Simulation summary

KLiHfS₃ (space group Cmcm) was studied in r2SCAN+rVV10, where its ρ equals 4.18 g/cm3, its signed distance to the hull of all other phases (positive above) equals 19 meV per atom and its cohesive energy equals 4.81 eV per atom.